First-principles data

the product complex of the gas-phase ligand exchange ScCl3 + Al(N(CH3)2)3 → Sc(N(CH3)2)Cl2 + Al(N(CH3)2)2Cl, singlet | ωB97X-D3(BJ) | entropy at 298 K and 1 bar relative to the separated reactants: -192.7 J/(mol K) | Sc-N distance (additional bond between the two reactants): 2.13 Å | Sc-N Mayer bond order (additional bond between the two reactants): 0.60 | total Hirshfeld charge on the first reactant's atoms: -0.25 e
prereaction complex for the ligand exchange MoCl5(g) + Al(CH3)3(g) → Mo(CH3)Cl4(g) + Al(CH3)2Cl(g), doublet | ωB97X-D3(BJ) | entropy at 298 K and 1 bar relative to the separated reactants: -163.3 J/(mol K) | total Hirshfeld charge on the first reactant's atoms: 0.28 e | net spin population on the first reactant's atoms: 0.99
reactant complex of the gas-phase abstraction Pt(CH3)2(cod) + Cl → Pt(CH2)(CH3)(cod) + HCl, doublet; cod: 1,5-cyclooctadiene | ωB97X-D3(BJ) | entropy at 298 K and 1 bar relative to the separated reactants: -118.3 J/(mol K) | Pt-Cl distance (additional bond between the two reactants): 2.46 Å | Pt-Cl Mayer bond order (additional bond between the two reactants): 0.77 | total Hirshfeld charge on the first reactant's atoms: 0.32 e | net spin population on the first reactant's atoms: 0.72
reactant-side complex (gas-phase protolysis, ZrCl4 + H2O2 → Zr(OOH)Cl3 + HCl), singlet | ωB97X-D3(BJ) | entropy at 298 K and 1 bar relative to the separated reactants: -142.5 J/(mol K) | total Hirshfeld charge on the first reactant's atoms: -0.15 e
the reactant complex of the gas-phase abstraction MoF6 + SiCl3 → MoF5 + SiCl3F, doublet | ωB97X-D3(BJ) | entropy at 298 K and 1 bar relative to the separated reactants: -122.6 J/(mol K) | total Hirshfeld charge on the first reactant's atoms: -0.01 e | net spin population on the first reactant's atoms: 0.00
reactant complex of the gas-phase oxidative addition Rh(acac)(CO) + SiH2Cl2 → RhH(SiHCl2)(acac)(CO), singlet; acac: acetylacetonate | ωB97X-D3(BJ) | entropy at 298 K and 1 bar relative to the separated reactants: -171.2 J/(mol K) | Rh-Cl distance (additional bond between the two reactants): 2.35 Å | Rh-Cl Mayer bond order (additional bond between the two reactants): 0.49 | O-Si distance (additional bond between the two reactants): 2.25 Å | O-Si Mayer bond order (additional bond between the two reactants): 0.22 | total Hirshfeld charge on the first reactant's atoms: 0.00 e
prereaction complex in the gas-phase formation of Mo(Si(OSiH3)3)(OH)F4 from MoOF4 and SiH(OSiH3)3, singlet; second reactant: a molecular model of a hydride; surface modeled: silica | ωB97X-D3(BJ) | entropy at 298 K and 1 bar relative to the separated reactants: -176.7 J/(mol K) | Mo-O distance (additional bond between the two reactants): 2.40 Å | Mo-O Mayer bond order (additional bond between the two reactants): 0.22 | total Hirshfeld charge on the first reactant's atoms: -0.03 e
the reactant complex of the gas-phase oxidative addition Pt(CH3)2 + N2H4 → Pt(CH3)2(NH2)2, singlet | ωB97X-D3(BJ) | entropy at 298 K and 1 bar relative to the separated reactants: -150.8 J/(mol K) | total Hirshfeld charge on the first reactant's atoms: -0.18 e
intermediate species in the vapor-phase ligand exchange of TaCl5 with AlH(CH3)2 producing TaHCl4 and Al(CH3)2Cl, singlet, with both the old and the new bonds | ωB97X-D3(BJ) | entropy at 298 K and 1 bar relative to the separated reactants: -169.4 J/(mol K) | Ta-Al distance (additional bond between the two reactants): 3.11 Å | Ta-Al Mayer bond order (additional bond between the two reactants): 0.16 | total Hirshfeld charge on the first reactant's atoms: 0.03 e
product complex of the gas-phase reaction Hf(CH3O)3Cp + Si(OH)2(OSiH3)2 → Hf(OSi(OH)(OSiH3)2)(CH3O)2Cp + CH3OH, singlet; second reactant: a molecular model of a geminal silanol; surface modeled: silica | ωB97X-D3(BJ) | entropy at 298 K and 1 bar relative to the separated reactants: -258.0 J/(mol K) | total Hirshfeld charge on the first reactant's atoms: 0.22 e
pre-reactive complex in the gas-phase reaction of MoO2Br2 with Si(CH3)(OSiH3)3 to give MoO(OSi(OSiH3)3)(CH3)Br2, singlet; second reactant: a molecular model of a methyl; surface modeled: a low-k organosilicate | ωB97X-D3(BJ) | entropy at 298 K and 1 bar relative to the separated reactants: -191.1 J/(mol K) | Mo-O distance (additional bond between the two reactants): 2.40 Å | Mo-O Mayer bond order (additional bond between the two reactants): 0.18 | total Hirshfeld charge on the first reactant's atoms: 0.00 e
reactant complex of the gas-phase reaction MoH2Cp2 + SiF(OSiH3)3 → MoHCp2F + SiH(OSiH3)3, singlet; second reactant: a molecular model of a fluoride; surface modeled: silica | ωB97X-D3(BJ) | entropy at 298 K and 1 bar relative to the separated reactants: -175.9 J/(mol K) | total Hirshfeld charge on the first reactant's atoms: 0.07 e
reactant complex of the gas-phase reaction Si(CH3)3(N(CH3)2) + B(OH)(OSiH3)2 → Si(CH3)3(OB(OSiH3)2) + HN(CH3)2, singlet; second reactant: a molecular model of boron's hydroxyl; surface modeled: silica | ωB97X-D3(BJ) | entropy at 298 K and 1 bar relative to the separated reactants: -172.7 J/(mol K) | total Hirshfeld charge on the first reactant's atoms: 0.14 e
product complex of the gas-phase protolysis MoCp(CO)2(NO) + CH3OH → Mo(CH3O)(CO)2(NO) + CpH, singlet | ωB97X-D3(BJ) | entropy at 298 K and 1 bar relative to the separated reactants: -158.3 J/(mol K) | total Hirshfeld charge on the first reactant's atoms: 0.21 e
intermediate species in the vapor-phase ligand exchange of HfF4 with AlH3 producing HfHF3 and AlH2F, singlet, with both the old and the new bonds | ωB97X-D3(BJ) | entropy at 298 K and 1 bar relative to the separated reactants: -127.6 J/(mol K) | Hf-Al distance (additional bond between the two reactants): 3.03 Å | Hf-Al Mayer bond order (additional bond between the two reactants): 0.18 | total Hirshfeld charge on the first reactant's atoms: 0.00 e
prereaction complex for the ligand exchange MoCl4(g) + Si2H6(g) → MoHCl3(g) + SiH3SiH2Cl(g), triplet | ωB97X-D3(BJ) | entropy at 298 K and 1 bar relative to the separated reactants: -142.1 J/(mol K) | Mo-Si distance (additional bond between the two reactants): 3.19 Å | Mo-Si Mayer bond order (additional bond between the two reactants): 0.18 | total Hirshfeld charge on the first reactant's atoms: -0.04 e | net spin population on the first reactant's atoms: 1.97